Simulation summary

Q: What does HSE06+D3(BJ) give for C10H8Cl2AgI2N2 in P-1 (-3.6% biaxial strain in the (001) plane)?
A: The theoretical E_gap is 0.00 eV.

Task: estimate the DFT-PBEsol result for AgSr2O2I in R-3m.
Answer: volume 24.2 Å^3/atom

Q: What does DFT-HSE06 give for Rb3SbF6 in R3 (+2% biaxial strain in the (0001) plane)?
A: The strain perpendicular to the (0001) plane is -1.722 %.

Q: What does rVV10 give for ludlockite Fe4PbAs10O22 (remark: not the ground state)?
A: The net magnetization is 0.54 μB per atom.

Q: What does DFT-HSE06 give for Ba4TiRuO8 in Cmmm (-1.5% uniaxial strain along [010], other dimensions held)?
A: The average nearest-neighbor distance is 2.170 Å, the shortest Ba–neighbor distance in the first coordination shell is 2.679 Å and the maximum distance from Ba to its first-shell neighbors is 2.849 Å.

Q: What does DFT-HSE06 give for AlCo3MoNb3 in P-6m2?
A: The theoretical E_gap is 0.00 eV.

Q: What does r2SCAN+rVV10 give for Sn2WS4Se2 in P3m1?
A: The theoretical E_gap is 0.00 eV.

Q: What does DFT-PBEsol give for Ir8Ge in I4/mmm?
A: The near-Fermi-level density of states (DOS, window half-width ≈ 0.2 eV) is 1.179 states/eV per atom.

Task: estimate the rVV10 result for C9H9NO2 in P-1 (+2.4% biaxial strain in the (001) plane) (remark: doubtful).
Answer: harmonic average of the effective mass of holes over crystal directions 7.539 m₀

Q: What does rVV10 give for SiSb in R3m?
A: The near-Fermi-level density of states (DOS, window half-width ≈ 0.2 eV) is 0.034 states/eV per atom, the G_Hill is 19.83 GPa, the Hill-averaged Young's modulus is 49.12 GPa, the stiffness matrix element C11 is 96.46 GPa, the stiffness matrix element C12 is 25.97 GPa and the stiffness matrix element C13 is 14.36 GPa.

Task: estimate the SOGGA result for Sc3AuIn2 in P4/mmm (remark: without LO-TO splitting).
Answer: highest phonon wavenumber at q = 0 (without LO–TO splitting) 223 cm^-1

Q: What does DFT-PBEsol give for Cr4Al23 in P63/mmc?
A: The wavenumber of the lowest-lying optical phonon at the Brillouin zone centre (negative if imaginary) is 66.69 cm^-1.

Q: What does DFT-r2SCAN give for Pt2ZrSi3 in I4/mmm?
A: The crystallographic density Dx is 9.539 g/cm^3, the average nearest-neighbor distance is 2.461 Å, the cell parameter a is 4.019 Å, the lattice parameter c is 24.39 Å and the mean first-shell distance ⟨R⟩ for the Pt site is 2.390 Å.

Q: What does DFT-r2SCAN give for TiNb5NiPt in Pmm2 (-0.75% biaxial strain in the (100) plane)?
A: The maximum distance from Pt to its first-shell neighbors is 2.878 Å and the strain perpendicular to the (100) plane is 0.455 %.

Q: What does DFT-HSE06 give for HfSn3O8 in C222?
A: The E_form is -2.11 eV atom⁻¹.

Q: What does SG4 give for AlGaSrSe4 in P4/nbm?
A: The harmonic average of the effective mass of holes over crystal directions is 0.683 m₀.

Q: What does PET-OMat-S (machine-learned potential) give for InScYN3 in Imm2 (+1.5% uniaxial strain along [001], other dimensions held)?
A: The strain-induced change in total energy is 2.688 meV per atom and the uniaxial normal stress (compression negative) is 4.340 GPa.

Q: What does BEEF-vdW give for In4GaAs3Sb2 in Imm2?
A: The near-Fermi-level density of states (DOS, window half-width ≈ 0.2 eV) is 0.554 states/eV per atom.

Task: estimate the PET-MAD-S 1.6 (machine-learned potential) result for CdSn2MgTe4 in P2/m.
Answer: wavenumber of the lowest-lying optical phonon at the Brillouin zone centre (negative if imaginary) 28.29 cm^-1

Q: What does r2SCAN+rVV10 give for FeSi2 in Cmce (at 2 GPa)?
A: The theoretical E_gap is 1.00 eV.
Experimentally, FeSi2 (orthorhombic β, Cmce) at ambient pressure has a band gap of 0.85 eV (298 K, direct).

Task: estimate the DFT-PBEsol result for Sr2AlNbO6 in Fm-3m (+2.25% biaxial strain in the (111) plane, other dimensions held) (remark: doubtful: the result may have an error that comes from the set-up or the analysis).
Answer: average electron effective mass 0.91 m₀

Q: What does DFT-PBEsol give for Al3Fe2Mn in P4/mmm?
A: The cell parameter a is 2.850 Å, the lattice parameter c is 8.756 Å, the crystallographic density Dx is 5.779 g/cm^3 and the average nearest-neighbor distance is 2.463 Å.

Q: What does DFT-r2SCAN give for Ti5Si3Ge2 in Cm (on the lattice of Sn5Si3Ge2)?
A: The theoretical E_gap is 0.00 eV.

Q: What does optB86b-vdW give for Al12NiCu in R-3?
A: The near-Fermi-level density of states (DOS, window half-width ≈ 0.4 eV) is 0.393 states/eV per atom.

Task: estimate the DFT (LDA) result for AlCdSbS in R3m (remark: doubtful: it includes the strain energy of another functional's geometry).
Answer: E_form -0.45 eV atom⁻¹

Task: estimate the DFT (LDA) result for VHfS3Se in Pm.
Answer: theoretical E_gap 0.00 eV

Q: What does PET-MAD-S 1.6 (machine-learned potential) give for Sc4C2SbAs in P-6m2 (-0.5% biaxial strain in the (11-20) plane)?
A: The strain-induced change in total energy is 0.394 meV per atom and the ⟨σ∥⟩ (tension positive) is -0.799 GPa.

Task: estimate the DFT-r2SCAN result for VMgO3 in Cmcm (-3% biaxial strain in the (010) plane, other dimensions held).
Answer: largest on-site spin moment 1.015 μB, median of the energy distribution of optical transitions 7.597 eV, strain-induced change in total energy 24.21 meV per atom and ⟨σ∥⟩ (tension positive) -9.572 GPa

Q: What does PET-OMAD-S (machine-learned potential) give for Lu2MoO6 in I-42m?
A: The volume is 13.6 Å^3/atom.

Q: What does DFT-PBEsol give for Al5GaP5As in P3m1 (-2.4% biaxial strain in the (0001) plane)?
A: The theoretical E_gap is 0.81 eV.

Task: estimate the DFT-r2SCAN result for Au3CuNi2Pt6Ir4 in P1 (at 6 GPa).
Answer: cell parameter a 4.705 Å, b-axis length 5.453 Å, lattice parameter c 9.854 Å, crystallographic density Dx 19.63 g/cm^3, average nearest-neighbor distance 2.624 Å and shortest Pt–neighbor distance in the first coordination shell 2.607 Å

Task: estimate the DFT-PBEsol result for Zr4CrN5 in R-3m (+1.2% uniaxial strain along [0001]).
Answer: volume 11.1 Å^3/atom